DFT results

* hydroxylated monoclinic HfO2(-111), with 2.3 terminal OH and 2.3 bridging OH per nm², Si atom (bonded to 2 H, and to O and Hf of the surface) of intact adsorbed SiH2, coverage 0.76 per nm²: r2SCAN on r2SCAN+rVV10 geometries Bader charge on Si in the ground state 1.60 e, Bader charge on Si in the core-hole state, including the charge of the hole 1.31 e, extra electrons in the adsorbate's Bader volumes with the core hole relative to the ground state (overestimate of charge transfer) 0.49
* OsAl (space group Pm-3m), Si substituting for Os: DFT (r2SCAN) partial charge on silicon from Bader analysis -0.80 e, local magnetic moment on Si 0 μB, Ω_rel 1.2 Å^3, d_min(Si-Al) 2.68 Å, d_min(Si-Os) 2.93 Å
* bare β-Si3N4(0001), surface Si atom (bonded to 3 N and H; 0.3 Å below the adsorbate-free surface's top heavy atom) beside intact adsorbed GeH4, coverage 0.67 per nm²: r2SCAN on r2SCAN+rVV10 geometries (remark: the surface is metastable, as it has a lower form; at best metastable, as a reacted form is lower) Bader charge on Si in the ground state 2.95 e, Bader charge on Si in the core-hole state, including the charge of the hole 2.71 e
* NbC (space group Fm-3m), Si migration by the vacancy mechanism, on Nb's site, paired with a vacancy of Nb: DFT (r2SCAN) Bader charge of Si in the lowest-energy configuration 2.55 e, magnetic moment of Si in the lowest-energy state 0 μB, defect-induced volume change upon relaxation, lowest-energy state -6.5 Å^3, shortest Si–C interatomic distance in the most stable configuration 1.95 Å
* Ru(0001) with one fcc-bound H atom per top-layer Ru atom, Si atom (in a molecule with no bond to the surface; bonded to N and 3 C) of intact adsorbed trimethyl(pyrrolidino)silane, adsorbed at a surface density of 0.99 × 10¹⁴ per cm²: r2SCAN on r2SCAN+rVV10 geometries (remark: the hole is probably overscreened in this small cell) Bader charge on Si in the core-hole state, including the charge of the hole 2.17 e, extra electrons in the adsorbate's Bader volumes with the core hole relative to the ground state (overestimate of charge transfer) 0.23
* zircon-type ZrSiO4, interstitial H complexed with the O vacancy, charge -1, atom: Si with 3 O at 1.68 to 1.70 Å, 1.4 Å from the defect: DFT (r2SCAN) (remark: the vacancy's electrons may be shared out unevenly) ground-state Bader charge of Si 1.98 e, change in Si Bader charge relative to the perfect crystal -1.21 e
* clean Cu2O(111), Si atom (in Cl2HSi; bonded to H and 2 Cl, and to O of the surface) of reacted SiHCl3 (split into Cl2HSi (on Cu and O) and Cl (on Cu)), adsorbed at a surface density of 0.81 × 10¹⁴ per cm²: r2SCAN on r2SCAN+rVV10 geometries (remark: another termination may be more stable; the surface is metastable, as it has a lower form; includes a rearrangement of the slab; other products may be lower; less sure, as electrons probably drifted into a level that the hole pulls down) Bader charge on Si in the core-hole state, including the charge of the hole 2.33 e, extra electrons in the adsorbate's Bader volumes with the core hole relative to the ground state (overestimate of charge transfer) 0.45
* bare cubic TaN(100), distorted, Si atom (bonded to 3 Cl, and to N of the surface) of intact adsorbed Si2Cl6, coverage 0.65 per nm²: r2SCAN on r2SCAN+rVV10 geometries (remark: the thin slab distorts; the surface is metastable, as it has a lower form; partly dissociated, with a bond stretched by over 18%) Bader charge on Si in the ground state 1.43 e, Bader charge on Si in the core-hole state, including the charge of the hole 1.05 e, extra electrons in the adsorbate's Bader volumes with the core hole relative to the ground state (overestimate of charge transfer) 1.07